Simulation summary

According to r²SCAN, Ti2Hf in No. 189 has a density of 7.975 g/cm³, a mean distance to the nearest neighbour of 2.919 Å, a lattice constant a of 5.275 Å, a lattice constant c of 4.739 Å and a mean distance from the Ti site to its 12 nearest neighbours of 2.993 Å.

At the GGA-PBEsol level, NbW in Cmmm (at 2.5 GPa) shows a volume of 16.3 Å³/atom.

According to PET-OMAD-S (machine-learned potential), AlCuMg2Se4 in No. 121 has an elastic constant C44 of 24.17 GPa, a Poisson's ratio (Hill average) of 0.345, a longitudinal speed of sound in a polycrystal of 4.513 km/s, a transverse speed of sound in a polycrystal of 2.197 km/s and an elastic Debye temperature of 256.1 K.

According to GGA-PBEsol, orthorhombic BaSi2 (-3% uniaxial strain along [010]) has a lowest optical phonon at the zone centre (negative if imaginary) of 54.06 cm⁻¹.

According to revPBE0, Cu2MgGeSe4 in No. 121 (+1.5% uniaxial strain along [001]) has a calculated band gap of 1.88 eV.

At the LMBJ level, ordered Cd0.5Mg0.5S0.75Se0.25 in No. 25 shows an electron effective mass of 0.28 m_e.

At the GGA-PBEsol level, FeLiF6 in No. 149 shows a volume of 11.2 Å³/atom.

At the DFT-LDA level, Sc2Se2Te in No. 71 shows a shear modulus (Hill average) of 32.48 GPa, a Young's modulus (Hill average) of 79.85 GPa, a Poisson's ratio (Hill average) of 0.229, a longitudinal speed of sound in a polycrystal of 4.292 km/s and a transverse speed of sound in a polycrystal of 2.544 km/s.

According to HSE, AgSbO2 in No. 62 has a calculated smallest direct gap of 2.213 eV.

At the HSE level, Al3La in No. 221 (remark: doubtful: it includes the strain energy of another functional's geometry) shows an energy relative to the P63/mmc structure of 164.2 meV/atom.

At the GGA-PBEsol level, Cd3Se2Te in No. 5 shows a formation energy of -0.40 eV/atom.

According to r2SCAN+rVV10, FeMn2CrHf2 in No. 12 (remark: doubtful) has a density of states within about 0.2 eV of the Fermi level of 0.609 states/eV per atom, a spin polarisation near the Fermi level of 34.01 % and a largest spin moment on one atom of 2.805 μB.

According to SevenNet-0 (machine-learned potential), AlGa3PN3 in No. 6 (-1.6% uniaxial strain along [100]) (remark: without LO-TO splitting) has a highest zone-center phonon of 536 cm-1.

At the rVV10 level, ordered W0.25Mo0.75Se2 in No. 187 (remark: without LO-TO splitting) shows a highest zone-center phonon of 331 cm-1.

At the PET-OMAD-S (machine-learned potential) level, InIrTiMg in No. 216 (remark: without LO-TO splitting) shows a highest zone-center phonon of 309 cm-1.

According to r²SCAN, InCd2Pt9 in No. 164 has a density of states within about 0.4 eV of the Fermi level of 0.786 states/eV per atom, a highest zone-centre vibration of the computed cell of 185.4 cm⁻¹ and an energy of mixing from Pt3In and Pt3Cd in the Pm-3m structure of 3.606 meV/atom.